Computed values

| Compound | Symmetry | Case | measured | Method | E_form [eV atom⁻¹] |
|---|---|---|---|---|---|
| orthorhombic Au1 Li1 Na2 Se2 | Ibam | - | - | r²SCAN | -1.03 |
| Ac2Cu | I4/mmm | - | - | GGA-PBE | -0.04 |
| trigonal F1 N1 Sr1 | P-3m1 | - | - | rev-vdW-DF2 | -2.24 |
| tetragonal B2 La1 Rh2 | I4/mmm | - | - | r²SCAN | -0.72 |
| orthorhombic As3 In2 K3 | Cmce | - | - | r2SCAN+rVV10 | -0.59 |
| orthorhombic K2 Ni1 S2 | Cmc21 | - | - | r2SCAN+rVV10 | -1.01 |
| zinc-blende GaSb | F-43m | - | formation enthalpy -41.8 kJ/mol (298 K) | r²SCAN | -0.23 |
| Ra2SrBr6 | P-6 | - | - | r2SCAN+rVV10 | -2.46 |
| rhombohedral Lu1 S2 Tl1 | R-3m | - | - | r2SCAN+rVV10 | -1.69 |
| Mg3GaN | Pm-3m | - | - | GGA-PBEsol | -0.41 |
| Ra2Pt2Hg | Immm | - | - | r²SCAN | -0.62 |
| Ra2P2Se6 | P21/c | - | - | r2SCAN+rVV10 | -1.19 |
| tetragonal Hg1 Se4 Sn1 Tl2 | I-42m | - | - | r2SCAN+rVV10 | -0.44 |
| tetragonal Co1 Ge2 Tc3 Ti2 | P-4m2 | - | - | r²SCAN | -0.41 |
| TbScNb2O8 | P2 | - | - | GGA-PBEsol | -3.17 |
| hexagonal Na6 O1 S2 | P-62m | - | - | r²SCAN | -1.20 |
| cubic indium(I) iodide | Pm-3m | non-spin-polarized | InI (Cmcm): formation enthalpy -116.3 kJ/mol (298 K) | r2SCAN+rVV10 | -0.46 |
| Pt2GeSiSe2 | R3 | - | - | r2SCAN+rVV10 | -0.67 |
| tetragonal As1 Au1 K2 Mn1 | P4/nmm | - | - | r2SCAN+rVV10 | -0.43 |
| hexagonal Ba5 Ga1 | P-62m | - | - | r²SCAN | 0.01 |
| VRhSi | Pnma | - | - | r²SCAN | -0.76 |
| hexagonal Fe1 Ni1 Sn1 | P63/mmc | - | - | r²SCAN | 0.02 |
| orthorhombic tellurium trioxide | Pnma | - | TeO3 (R-3c): formation enthalpy -352 kJ/mol | r²SCAN | -0.92 |
| orthorhombic Br2 F1 Pd1 | Immm | - | - | HSE06+D3 | -0.56 |